With LAK on r²SCAN geometries, we obtain for a Zn atom (bonded to 4 O; to 5 O without the defect; 2.49 Å from the defect) at an O vacancy holding one H (charge -1; as H on metal; the missing O was bonded to 1 In, 1 Ga and 2 Zn; nearest metals Ga at 1.7 Å, Zn at 1.9 Å, In at 2.4 Å, Zn at 2.5 Å and Ga at 3.5 Å) in a-InGaZnO₄ model prepared by cooling at 3 K/ps (remark: such values missed their lab check; a learned potential made the glass; it may ionize in a larger cell; metals trap two of the electrons, and in HSE06 such forms are almost never as stable as charge +1) a zinc-67 quadrupolar coupling C_Q of -36.6 MHz.